compound & system & theory & remark & O–H–Ti bond angle [degrees] & d(H···O) to the closest acceptor that O–H points towards [Å] & D···A distance (O–H···O, nearest acceptor faced by the bond) [Å] & O–H···O bond angle for the closest acceptor that O–H points towards [degrees] \\
\hline
rutile (titanium dioxide) & Mg-H pair (Mg_Ti–H_i), charge -1, C1 symmetry, atom: the defect's H, with 1 O and 1 Ti as neighbours & r2SCAN meta-GGA & the perfect host has unstable modes in r2SCAN & 63 & 2.09 & 3.06 & 170 \\